triclinic Ca3Al2TiSi3O13F2 (P-1) by r²SCAN => average Bader charge of Ca 1.64 e, average Bader charge of Al 2.62 e, average Bader charge of Ti 2.40 e, average Bader charge of Si 3.31 e, average Bader charge of O -1.59 e, average Bader charge of F -0.91 e
CdC2O2N2H6I2 (P-1) by r2SCAN+rVV10 => average Bader charge of Cd 1.08 e, average Bader charge of C 1.53 e, average Bader charge of O -1.26 e, average Bader charge of N -1.34 e, average Bader charge of H 0.36 e, average Bader charge of I -0.54 e
orthorhombic Rb2CuMnS4 (Fddd) by r2SCAN+rVV10 => average Bader charge of Rb 0.83 e, average Bader charge of Cu 0.55 e, average Bader charge of Mn 1.16 e, average Bader charge of S -0.85 e
hexagonal YMgRh (P-62m) by r²SCAN => average Bader charge of Y 1.57 e, average Bader charge of Mg 1.40 e, average Bader charge of Rh -2.97 e
monoclinic RhPd2Ga8 (C2/m) by r²SCAN => average Bader charge of Rh -0.96 e, average Bader charge of Pd -0.67 e, average Bader charge of Ga 0.29 e
rhombohedral K4Pa3PuTe8 (R-3m) by r2SCAN+rVV10 => average Bader charge of K 0.79 e, average Bader charge of Pa 1.77 e, average Bader charge of Pu 1.47 e, average Bader charge of Te -1.24 e
monoclinic Cs3Bi7Se12 (Cm) by r2SCAN+rVV10 => average Bader charge of Cs 0.80 e, average Bader charge of Bi 1.14 e, average Bader charge of Se -0.86 e
tetragonal LaAuIn6 (P4/mmm) by r²SCAN => average Bader charge of La 1.47 e, average Bader charge of Au -1.05 e, average Bader charge of In -0.07 e
rhombohedral Mg2AgAl3 (R-3m) by r²SCAN => average Bader charge of Mg 1.56 e, average Bader charge of Ag -2.01 e, average Bader charge of Al -0.37 e
orthorhombic HfCoRhPt (Pmmm) by r²SCAN => average Bader charge of Hf 1.80 e, average Bader charge of Co 0.10 e, average Bader charge of Rh -0.71 e, average Bader charge of Pt -1.19 e
hexagonal Nb6FeAl2 (P-62m) by r²SCAN => average Bader charge of Nb 0.39 e, average Bader charge of Fe -1.39 e, average Bader charge of Al -0.47 e
orthorhombic BaNiScS3 (Cmcm) by r²SCAN => average Bader charge of Ba 1.47 e, average Bader charge of Ni 0.45 e, average Bader charge of Sc 1.83 e, average Bader charge of S -1.25 e
trigonal K3HgNi2F9 (P-3m1) by r2SCAN+U => average Bader charge of K 0.90 e, average Bader charge of Hg 1.32 e, average Bader charge of Ni 1.49 e, average Bader charge of F -0.78 e
tetragonal La2Sc2CBi2 (I4/mmm) by r2SCAN+rVV10 => average Bader charge of La 1.36 e, average Bader charge of Sc 1.55 e, average Bader charge of C -2.18 e, average Bader charge of Bi -1.82 e
triclinic Ba3YTi2O8 (P-1) by r2SCAN+U => average Bader charge of Ba 1.54 e, average Bader charge of Y 2.20 e, average Bader charge of Ti 2.10 e, average Bader charge of O -1.38 e
tetragonal Sr2PtCu3Ga4 (P-4m2) by r²SCAN => average Bader charge of Sr 1.38 e, average Bader charge of Pt -1.20 e, average Bader charge of Cu -0.45 e, average Bader charge of Ga -0.05 e